First-principles data

| Crystal | Symmetry | experiment | Functional | Result |
|---|---|---|---|---|
| KBe2F5 | P-3, No. 147 | - | DFT (r2SCAN) | density 2.50 g/cm³; energy relative to the most stable decomposition products 48 meV per atom; cohesive energy of the solid 4.99 eV atom⁻¹ |
| PtAl | Fm-3m, No. 225 | PtAl (P213): density 12.8 g/cm³ (X-ray) | DFT (r2SCAN) | density 11.15 g/cm³; cohesive energy of the solid 5.25 eV atom⁻¹; DOS at the Fermi level 0.349 per eV per atom |
| Gd7Pt6Bi7 | R3, No. 146 | - | DFT (r2SCAN) | density 11.74 g/cm³; energy relative to the most stable decomposition products 21 meV per atom; cohesive energy of the solid 5.01 eV atom⁻¹; DOS at the Fermi level 0.00 per eV per atom |
| Tl2ZrS3 | P2_1/m, No. 11 | - | rev-vdW-DF2 | density 6.48 g/cm³ |
| Tl3GeTe3 | R-3, No. 148 | Tl3GeTe3 (triclinic, P-1): density 7.68 g/cm³ (X-ray density) | DFT (r2SCAN) | density 7.19 g/cm³; energy relative to the most stable decomposition products -24 meV per atom; cohesive energy of the solid 2.73 eV atom⁻¹ |
| NaPt3SbTe5 | Cm | - | DFT (r2SCAN) | density 7.45 g/cm³; energy relative to the most stable decomposition products 66 meV per atom; cohesive energy of the solid 3.68 eV atom⁻¹ |
| NbVCl4 | P2/c, No. 13 | - | r²SCAN+U+rVV10 | density 3.68 g/cm³; energy relative to the most stable decomposition products 240 meV per atom |
| Y2MoBe4S | R-3m, No. 166 | - | DFT (r2SCAN) | density 4.66 g/cm³; energy relative to the most stable decomposition products 75 meV per atom; cohesive energy of the solid 4.67 eV atom⁻¹; DOS at the Fermi level 0.38 per eV per atom |